| Formula | Case | Functional | Remark | net atomic charge of Ru from Bader analysis, saddle point of the easiest hop [e] | V_B(Ru) at the TS of the lowest-E_a hop [Å3] | m_Ru at the transition state (TS) of the lowest-barrier hop [μB] | d_min(Ru–X), X = any atom, at the lowest-energy-barrier saddle point [Å] |
|---|---|---|---|---|---|---|---|
| amorphous Ti47N33O20 with one added Ru atom | relaxed from the largest voids, mean over sites | r2SCAN | a learned potential made the glass | -0.16 | 18.3 | 0.0 | 2.06 |